Simulation summary

InGa4PAs4 [R3m, No. 160] was studied in r2SCAN (remark: without LO-TO splitting), where its highest zone-center phonon equals 362 cm⁻¹.
CaNbO3 [R3c, No. 161] was studied in MS-PBEl, where its density of states within about 0.2 eV of the Fermi level equals 0.318 states/eV per atom.
W2C3 [P6_3/mmc, No. 194] (at the lattice parameters of W2N3) was studied in HSE06+D3(BJ), where its lowest optical phonon at the zone centre (negative if imaginary) equals -40.80 cm⁻¹.
InAlPSb [P222_1, No. 17] was studied in PBEsol, where its density equals 4.541 g/cm³, its mean distance to the nearest neighbour equals 2.520 Å, its lattice constant a equals 5.990 Å, its lattice constant b equals 6.009 Å, its lattice constant c equals 5.986 Å and its mean distance from the P site to its 4 nearest neighbours equals 2.508 Å.
Within r2SCAN, PtPbBiO6 [P312] (+2.4% biaxial strain in the (0001) plane, other dimensions held) (remark: without LO-TO splitting) is found to have a highest zone-center phonon of 546 cm⁻¹.
Within HSE06, La4N2Se3 [C2/c, No. 15] is found to have a volume of 25 Å³ per atom.
Within PET-OMat-S (machine-learned potential), HfAuAl [P-62m, No. 189] is found to have a lowest optical phonon at the zone centre (negative if imaginary) of 73.95 cm⁻¹.
Within PBEsol, Sc3Zn2Sn [P4/mmm, No. 123] is found to have an elastic constant C33 of 109.8 GPa, an elastic constant C44 of 59.61 GPa, a Drude plasma energy (mean over directions) of 2.841 eV, a Drude plasma energy (in the basal plane) of 3.183 eV, a Drude plasma energy (along c) of 1.985 eV and a resistivity times mean free path, ρλ (mean over directions) of 21.79 10⁻¹⁶ Ω m².